First-principles data

## Cu3Ni2 (C2/m)
EAM (force field) results
minimum optical phonon frequency ω_min at the Γ point (imaginary modes negative): 157.7 1/cm

## MgGeN2 (magnesium germanium nitride) (P3m1)
PBE results
minimum optical phonon frequency ω_min at the Γ point (imaginary modes negative): 156.6 1/cm

## C (carbon) (R-3m), atomically thin sheet, 1 layer
LDA results
minimum optical phonon frequency ω_min at the Γ point (imaginary modes negative): 887.8 1/cm

## AgCu3Pt2 (Amm2)
PET-OMAD-S (machine-learned potential) results
minimum optical phonon frequency ω_min at the Γ point (imaginary modes negative): 88.64 1/cm

## Ga3S4Sb (I4/mmm)
PBE results
minimum optical phonon frequency ω_min at the Γ point (imaginary modes negative): 59.25 1/cm

## CdPbSeTe (R3m)
PET-OMat-S (machine-learned potential) results
minimum optical phonon frequency ω_min at the Γ point (imaginary modes negative): 43.77 1/cm

## In2SeTe (P3m1)
PET-MAD-S 1.6+D3(BJ) (machine-learned potential) results
minimum optical phonon frequency ω_min at the Γ point (imaginary modes negative): 18.88 1/cm

## Nb2SC (Imm2)
PET-MAD-S 1.6 (machine-learned potential) results
minimum optical phonon frequency ω_min at the Γ point (imaginary modes negative): 157.8 1/cm